Computed values

MnNpF6 (space group No. 225); r2SCAN+U; energy above hull (E_hull): 31 meV/atom; calculated density: 4.31 g/cm^3
ZrNiBN (space group P4/nmm); r2SCAN; unscreened plasma energy of the conduction electrons: 4.04 eV; lowest of the three principal unscreened plasma energies: 3.87 eV; lowest plasmon excitation energy: 9.86 eV; −ε′/ε″ (633 nm): 0.06; solar absorptance of an opaque sample: 50 %; fraction of daylight transmitted by a 10-nm-thick film: 33 %
La2PdInO6 (space group P21/c); r2SCAN; net spin moment: 0.0 μ_B/atom
diiron silicide (Fe2Si) (space group No. 123); r2SCAN; abs. cross section per particle volume (small sphere in water, 400–700 nm): 12 μm²/μm³; abs. cross section per particle volume (small sphere in water, 700–1350 nm): 4.6 μm²/μm³
La4SnAs2S (space group No. 10); r2SCAN+rVV10; average volume per atom: 30 Å3/atom
Ta6AlGe (space group No. 200); r2SCAN; Im ε_inter at ħω = 3 eV: 17; Im ε_inter at ħω = 5 eV: 11
Pd8Ga2S (space group C2/m); r2SCAN; mean Bader effective charge Q_B of Pd: -0.13 e; mean Bader effective charge Q_B of Ga: 0.69 e; mean Bader effective charge Q_B of S: -0.37 e
La2AuAl3 (space group No. 69); r2SCAN; abs. cross section per particle volume (small sphere in water, 400–700 nm): 21 μm²/μm³; abs. cross section per particle volume (small sphere in water, 700–1350 nm): 7.0 μm²/μm³
SrAu6Zn3 (space group No. 14); r2SCAN; mean Bader atomic volume of strontium: 17.7 Å^3; mean Bader atomic volume of gold: 22.1 Å^3; mean Bader atomic volume of zinc: 12.9 Å^3
Fe7Ga3 (space group No. 12); r2SCAN; compression modulus: 152 GPa
ScNi2In (space group No. 194); r2SCAN; Im ε_inter at ħω = 3 eV: 13; Im ε_inter at ħω = 5 eV: 6.5
Y2Ir2Al3 (space group No. 12); r2SCAN; L* value: 74; CIELAB a* (+ red, − green): 3; CIE 1976 b* coordinate: 5; CIELAB chroma: 6
ordered Ba0.5Ca1.5Ag (space group No. 12); r2SCAN; occupation n_5p per Ba atom: 6.0; centroid of the occupied Ba 5p PDOS (E_F = 0): -14.28 eV; occupation n_4d per Ag atom: 9.9; centroid of the occupied Ag 4d PDOS (E_F = 0): -5.00 eV
Rb6MnSe4 (space group No. 186); r2SCAN+rVV10; shortest Mn–Se distance: 2.59 angstrom; shortest Rb–Se distance: 3.37 angstrom
Pt6Bi2As (space group C2/m); r2SCAN; EFG tensor eigenvalue V_zz for Bi: 11.1 ×10²¹ V/m²; η_Q(Bi): 0.15; modulus of the bismuth nuclear quadrupole coupling e²Qq/h: 113 MHz; Bi NQR frequency ν_NQR (highest line): 18.8 MHz; EFG tensor eigenvalue V_zz for As: -3.69 ×10²¹ V/m²; η_Q(As): 0.51
K2CeU2Se6 (space group C2/m); r2SCAN+rVV10; formation energy: -1.7 eV atom⁻¹
HfZr2Ni3PdAs4 (space group No. 6); r2SCAN; calculated band-gap energy (incl. SOC): 0.00 eV
SmMn6Sn6 (space group No. 191); r2SCAN; shortest Mn–Sn distance: 2.80 angstrom; shortest Sm–Sn distance: 3.09 angstrom
CaPd2Si2 (space group No. 129); r2SCAN; average volume per atom: 17 Å3/atom
Rh5IrS8 (space group No. 216); r2SCAN; mean Bader effective charge Q_B of Rh: 0.53 e; mean Bader effective charge Q_B of Ir: 0.38 e; mean Bader effective charge Q_B of S: -0.38 e
KGeTaS5 (space group No. 2); HSE06; calculated direct band gap: 1.67 eV; calculated band-gap energy (incl. SOC): 1.66 eV; calculated direct gap E_g,dir with spin-orbit coupling included: 1.66 eV
CaPdF5 (space group C2/c); HSE06; calculated electronic band gap: 2.8 eV
C14H18MgO6 (space group No. 14); r2SCAN+rVV10; formation energy: -0.5 eV atom⁻¹
Mn2FeGa3 (space group No. 64); r2SCAN; occupation n_4p per Ga atom: 2.5; centroid of the occupied Ga 4p PDOS (E_F = 0): -4.04 eV